First-principles data

crystal & symmetry & case & theory & specific surface energy [J/m2] \\
\hline
Ti2Mn4AlSi & P4/mmm & (001) surface & DFT (r2SCAN) & 1.66 \\
K2SnO3 (potassium stannate) & Pnma & (110) surface & DFT (r2SCAN) & 0.64 \\
Li2Mn2GaTe5 & Cc & (20-1) surface & DFT (r2SCAN) & 0.25 \\
V5Pd2Au4 & I4/mmm & (001) surface & DFT (r2SCAN) & 1.52 \\